Ni(111) (clean surface), ordered monolayer of the amine C8H19N (R-NH2 → RNH2*, R = octyl), molecules packed at 3.85 per nm², 1 to a cell | optB88-vdW on rev-vdW-DF2 geometries (remark: this kind of calculation missed its lab check; such changes were mostly too negative; noisy by about 0.05 eV) | change in work function on coating -2.69 eV
single layer of NbOI<sub>2</sub>-structured TaOFCl with Cl and F alternating on the bridging sites and the metal atoms paired across Cl, relaxed from a polar initial structure | r2SCAN (remark: not checked against measurements; it has no polar well) | valence band maximum relative to the vacuum above -5.531 eV | conduction band minimum relative to the vacuum above -4.524 eV
Zn replacing Al near the interface of an amorphous Al<sub>2</sub>O<sub>3</sub> layer on amorphous InGaZn<sub>4</sub>O<sub>7</sub>, at a depth of 0.9 Å in amorphous Al<sub>2</sub>O<sub>3</sub> from interface 2, 5-fold coordinated by O | HSE06 (remark: one site in one model; the glass itself may hold the carrier; not converged with the cell's size; this method missed its lab check) | transition level above valence band of amorphous InGaZn4O7 (0/-1) 0.98 eV | transition level below conduction band of amorphous InGaZn4O7 (0/-1) 1.49 eV | transition level above valence band of amorphous Al2O3 (0/-1) 1.03 eV | transition level below conduction band of amorphous Al2O3 (0/-1) 4.41 eV
C<sub>2</sub>H<sub>2</sub> adsorbed on the Ir (100) facet | RPBE//rev-vdW-DF2 (remark: the same calculation in rev-vdW-DF2 missed its lab check on binding energies) | harmonic free energy of adsorption at 10 Pa (200 °C) -1.69 eV | harmonic free energy of adsorption at 10 Pa (300 °C) -1.43 eV | harmonic free energy of adsorption at 10 Pa (400 °C) -1.17 eV
tantalum replacing silicon at a (112)[1-10] symmetrical tilt boundary in C11b MoSi<sub>2</sub>, segregant areal density 1.22 nm^-2 | RPBE (remark: not checked against measurements) | segregation energy from the same sort of site in bulk MoSi2 (negative if bound) (most stable site) -2.09 eV
acidic hydrolysis of the Si-Si bond of Si(SiH<sub>3</sub>)<sub>3</sub>-SiH<sub>3</sub> (Si cluster model) by H<sub>3</sub>O⁺(aq), dissociative reaction path, 1 M etchant, 3 added explicit waters | r2SCAN-D4/SMD//B3LYP-D4 (remark: this method missed its lab check; probably too high, as the hydronium must stay beside the bond) | Gibbs energy barrier at 25 °C (largest rise from the reactants or any minimum reached first) 202.2 kJ/mol | log10 of the Eyring rate per bond in s⁻¹ (25 °C, 1 mol/L of etchant) -22.6
a 4-atom Pd cluster on bare ZrN(100), lowest heaped or upright form | r2SCAN+rVV10 (remark: the program warned about an electronic state) | shortest Pd-Pd distance within the cluster 2.58 Å | shortest distance to a surface N atom 2.04 Å | net Bader charge on the cluster -1.43 e | net Hirshfeld spin moment on the cluster 0.0 μB | adhesion energy against the free cluster frozen in this shape (positive if bound) 8.77 eV
gaseous SiH2Cl2, name: dichlorosilane (DCS) | G0W0@ωB97X-D3(BJ)//ωB97X-D3(BJ) | binding energy of occupied level 7 (counted from the highest, with levels of like energy grouped) 18.6 eV
BN (space group F-43m), C on N's site next to S on N's site, charge +1, spin 1/2, about Cs symmetry, nucleus: N with 4 B at 1.55 to 1.58 Å, 2.56 Å from the atom with the most spin | PBEsol on HSE06 geometries | isotropic ¹⁴N hyperfine coupling a 4.71 MHz | axial ¹⁴N hyperfine coupling b (A∥ = a + 2b) 3.55 MHz | quadrupole coupling eQVzz/h of ¹⁴N 0.42 MHz | net spin on the atom (in its Voronoi cell) 0.056 electrons
bixbyite indium(III) oxide, Rh<sub>In</sub> defect, charge +2, spin 1, on the In site with 6 O at a mean 2.18 Å, about Ci symmetry, nucleus: In with 6 O at 2.10 to 2.27 Å, 3.87 Å from the atom with the most spin, mean of 2 alike | r2SCAN on HSE06 geometries | quadrupole coupling eQVzz/h of ¹¹⁵In -149 MHz | net spin on the atom (in its Voronoi cell) 0.001 electrons
A-type lanthana, nearest-neighbor Al<sub>La</sub>–Al<sub>La</sub> pair, charge +1, spin 1/2, about C1 symmetry, nucleus: Al with 4 O at 1.77 to 1.86 Å and 1 Al at 2.65 Å, part of the defect, 5.96 Å from the atom with the most spin | r2SCAN on HSE06 geometries | quadrupole coupling eQVzz/h of ²⁷Al 11.6 MHz | net spin on the atom (in its Voronoi cell) 0.000 electrons
platinum at the Σ5 (210)[001] symmetric tilt grain boundary in bcc molybdenum, solute concentration at the boundary of 1 atom/0.89 nm² | RPBE (remark: the same calculation in r2SCAN missed its lab check) | segregation energy from a substitutional site in bulk Mo (negative if bound) (most stable site) -1.12 eV
Si(100)-(2×1), with one H on each dimer atom, recoil ejection of SiH from the surface, kick 50° from the outward normal at a random open azimuth to the group SiH as a whole, which has 3 Si-Si bonds to the surface and whose Si lies 1.39 Å below the highest atom, 1.18 nm² cell at 0 K, one trajectory after a recoil of 10.14 eV, the departing fragment being the kicked atoms with any ligands that hung on them, less any that have broken away | r2SCAN molecular dynamics | magnetic moment within the departing fragment's atomic spheres (at 155.13 fs) 0.03 μB | magnetic moment within the departing fragment's atomic spheres (at 259.48 fs) 0.00 μB
amorphous InGaZnO<sub>4</sub> generated with a cooling rate of 3 K/ps, O atom (bonded to 1 In, 1 Ga and 1 Zn; 3.79 Å from the defect) at interstitial H (charge -1; as a hydroxyl; nearest metals Ga at 2.4 Å, Ga at 2.4 Å, Zn at 2.6 Å, Ga at 3.2 Å and Ga at 3.3 Å) | LAK on r2SCAN geometries (remark: such values missed their lab check; a learned potential made the glass; it may ionize in a larger cell; metals trap two of the electrons, and in HSE06 such forms are almost never as stable as charge +1) | quadrupole coupling C_Q of ¹⁷O 4.65 MHz
amorphous In-Ga-Zn oxide (In:Ga:Zn = 1:4:1), O atom (bonded to 2 In and 2 Zn; 2.73 Å from the defect) at interstitial H (charge -1; as H on metal; nearest metals In at 1.8 Å, Ga at 2.2 Å, Ga at 2.5 Å, Ga at 2.7 Å and In at 2.8 Å) | r2SCAN (remark: such values missed their lab check; a learned potential made the glass; usually not the lowest form at this charge; includes a lasting rearrangement of the glass) | quadrupole coupling C_Q of ¹⁷O 2.08 MHz | field-gradient asymmetry η 0.30
adsorbed SiH<sub>2</sub>Cl on the mixed Ni/Si-terminated (111) surface of NiSi with an ethylcyclopentadienyl (EtCp) precoverage of 1.9 per nm², simulation cell of 1.54 nm² in the surface plane | rev-vdW-DF2 | shortest bond from adsorbate Si to surface Si 2.35 Å | Si-H bond length within the adsorbate 1.50 Å | Si-Cl bond length within the adsorbate 2.11 Å
zircon-type ZrSiO<sub>4</sub>, nearest-neighbor V<sub>O</sub>–V<sub>O</sub> pair, charge -2, atom: Si with 3 O at 1.70 to 1.71 Å, 1.3 Å from the defect | r2SCAN ΔSCF (remark: such values missed their lab check; the frozen core may make Si's shifts 10 to 20% too large) | core-level Si 2p binding-energy shift (relative to the perfect crystal) -2.02 eV | initial-state part of the Si 2p shift (relative to the perfect crystal) -1.22 eV | final-state (screening) part of the Si 2p shift (relative to the perfect crystal) -0.80 eV
interstitial H near the interface of HfO<sub>2</sub>/SiO<sub>2</sub> on Si(001), at 4.8 Å from interface 2 into a-HfO<sub>2</sub> (first SiO<sub>2</sub>/a-HfO<sub>2</sub> interface), q = +1: bonded to 1 O, q = -1: bonded to 3 Hf | r2SCAN (remark: one site in one model; one charge is only metastable; the same calculation in HSE06 missed its lab check) | transition level above valence band of Si (+1/-1) -0.09 eV
4H-silicon carbide, nearest-neighbor V<sub>Si</sub>–As<sub>Si</sub> pair, Si(k) and Si(k) sites, total magnetization 2 μ_B (q = -1) and 1 μ_B (q = -2) | DD-r2SCAN + one-dimensional multiphonon theory with HSE06 coupling (remark: the spin is unsure; from an extrapolated curve; such values missed their lab check badly, and real capture can be far faster) | direct multiphonon capture cross-section at 300 K (electron capture at charge -1) 4.8e-21 cm²
amorphous oxide of In and Ga in the atomic ratio 2:1, O atom (neighbours Ga at 1.82 Å (which has 4 O), In at 2.17 Å (6 O), Ga at 2.23 Å (6 O), In at 2.28 Å (6 O)), defect-free, quenched sample 5, rearranged to a lower-energy structure, broadened by 1 eV, energy axis aligned to the experimental ZnO peak | LAK with a full core hole on r2SCAN geometries (remark: such values missed their lab check; a learned potential made the glass) | onset of the O K-edge absorption (where the cross-section reaches 0.25 Mb) 532.36 eV | centroid of the O K-edge absorption (over 528 to 548 eV) 538.26 eV | peak energy of the O K-edge absorption (1st of 3 peaks) 535.0 eV | peak energy of the O K-edge absorption (2nd of 3 peaks) 537.2 eV | peak energy of the O K-edge absorption (3rd of 3 peaks) 540.2 eV
amorphous Al<sub>2</sub>O<sub>3</sub> surface at a coverage of 7.2 OH per nm², N atom (in C12H33N4Zr; bonded to H, 2 C and Zr; donating an H bond to O) of reacted Zr(NEtMe)4 (turned into C12H33N4Zr (with H from the slab, on O)), at a coverage of 0.45/nm² | r2SCAN ΔSCF on r2SCAN+rVV10 geometries (remark: not checked against measurements; one small patch, and a learned potential made the glass; the surface is metastable, as it has a lower form; other products may be lower) | core-level N 1s binding-energy shift (relative to N bonded to 2 C and Zr in gaseous Zr(NEtMe)4) 1.99 eV | initial-state part of the N 1s shift (relative to N bonded to 2 C and Zr in gaseous Zr(NEtMe)4) 2.17 eV | final-state (screening) part of the N 1s shift (relative to N bonded to 2 C and Zr in gaseous Zr(NEtMe)4) -0.18 eV
hafnium silicate (HfSiO<sub>4</sub>) (space group I4<sub>1</sub>/amd), Co<sub>Hf</sub> defect, most stable configuration of each charge state | HSE06 (remark: the supercell may bias an open shell's anisotropy; not checked against measurements) | slope of the formation energy with tensile biaxial strain in the (001) plane (charge -2, Fermi level at the valence band top) -6 meV/% | slope of the formation energy with tensile strain under uniaxial stress along [100] (charge -2, Fermi level at the valence band top, minimum over orientations) -10 meV/% | slope of the formation energy with tensile strain under uniaxial stress along [100] (charge -2, Fermi level at the valence band top, maximum over orientations) 4 meV/%
the reaction IrCl(CO)3* → IrCl(CO)2* + CO* on Si-terminated IrSi(011) (axes b < a < c) precovered with 3.8 N(CH3)2 per nm², 1.57 nm² cell | harmonic transition-state theory on optB88-vdW//rev-vdW-DF2 (remark: the same calculation in rev-vdW-DF2 missed its lab check on clean surfaces' barriers; the saddle has no imaginary mode on a rigid slab; any barrier to entering the layer is left out; may be too fast, as any rise to the separated fragments isn't counted) | log10 of the reaction probability per collision from the gas (300 °C, if the layer doesn't block it) 0.0
α-gallium nitride, nearest-neighbor V<sub>Ga</sub>–S<sub>N</sub> pair, charge -1, spin 1/2, about C1 symmetry, nucleus: Ga with 4 N at 1.93 to 1.96 Å, 1.93 Å from the atom with the most spin | PBEsol on HSE06 geometries (remark: the isotropic part lacks core polarization) | isotropic ⁶⁹Ga hyperfine coupling a -76.1 MHz | axial ⁶⁹Ga hyperfine coupling b (A∥ = a + 2b) 1.29 MHz
sphalerite (zinc sulphide), Ge<sub>Zn</sub> defect, spin-polarized, total moment 1 μB at charge state +1 and 0 μB at charge state 0 | HISS + one-dimensional multiphonon theory with HSE06 coupling (remark: from an extrapolated curve; other routes probably dominate; such values missed their lab check badly, and real capture can be far faster) | direct multiphonon capture cross-section at 300 K (electron capture at charge +1) 1.1e-18 cm²
amorphous oxide of In and Ga in the atomic ratio 1:1, Ga atom (with a share of the trapped electrons; neighbours O at 1.86, 1.88 and 2.13 Å; nearest metal Ga at 2.58 Å; 1.56 Å from the defect) at an O vacancy holding one H (charge -1; as H on metal; the missing O was bonded to 1 In and 2 Ga; nearest metals Ga at 1.6 Å, Ga at 1.6 Å, In at 2.3 Å, In at 3.4 Å and Ga at 3.6 Å) | r2SCAN ΔSCF (remark: not checked against measurements; a learned potential made the glass; metals trap two of the electrons, and in HSE06 such forms are almost never as stable as charge +1; without the cell's charged background, about 0.2 eV higher per unit of positive charge) | core-level Ga 2p binding-energy shift (relative to its element's mean in the defect-free film) -0.26 eV
amorphous InGaZnO_x (In/Ga/Zn molar ratio 3/1/1), Zn atom (bonded to 4 O; 3.51 Å from the defect) at interstitial H (charge +1; as a hydroxyl; nearest metals In at 2.6 Å, Ga at 2.7 Å, In at 2.7 Å, In at 2.9 Å and In at 3.0 Å) | LAK on r2SCAN geometries (remark: such values missed their lab check; a learned potential made the glass; the sign means little, as η is near 1) | quadrupole coupling C_Q of ⁶⁷Zn -26.6 MHz
NbSi2 (space group P6222), Re migration by the vacancy mechanism, on Nb's site, paired with a vacancy of Nb | r2SCAN (remark: not checked against measurements) | solute-vacancy binding energy (positive if they attract) 0.40 eV
InAlP<sub>2</sub> (space group P-4m2) in which Si replaces 3.12% of the In atoms (3.4×10²⁰ cm⁻³), ordered-alloy model without spin-orbit coupling, periodic arrangement of neutral dopant atoms, undoped bulk r2SCAN cell dimensions | r2SCAN (remark: the same calculation in HSE06 missed its lab check) | optical effective mass along c (undoped host with as many electrons in rigid bands) 0.318 m_e | optical effective mass perpendicular to c (undoped host with as many electrons in rigid bands) 0.517 m_e
one Sc atom filling a single Al vacancy 4.1 Å beneath the Al/Co-terminated (110) facet of CoAl | r2SCAN+rVV10 on rescaled rev-vdW-DF2 geometries (remark: the same calculation in rev-vdW-DF2 missed its lab check on pure metals; the slab may have a lower magnetic state) | substitution energy (Sc taken from solid Sc, Al returned to solid Al) 0.93 eV
Cu substituting for Mo at the coincidence interface of tetragonal MoSi<sub>2</sub>(110) with bilayer graphene, solute density one per 0.71 nm², 4:13 coincidence cell, 13.9° rotation, graphene strained by 2.1% and 1.8% | r2SCAN+rVV10 (remark: not checked against measurements; an idealized interface, with no sites tried inside the graphene) | free-surface segregation energy from a substitutional site in bulk MoSi2 (negative if bound) (solute on the MoSi2 fracture surface) -3.12 eV
the aqueous cleavage of the Si-Ge bond of SiH2(OH)-Ge(SiH3)3 (a cluster model of SiGe) by F⁻, 3 further explicit waters, etchant at 1 mol/L, associative path | PBE0-D3(BJ)/SMD//B3LYP-D4 (remark: this method missed its lab check; no saddle was found, so a constrained structure stands in for it; in ωB97M-V/SMD it lies below a neighboring minimum, so is no barrier from that side) | Gibbs energy of the second transition state relative to the separated reactants (Si-Ge breaks, 25 °C) 21.6 kJ/mol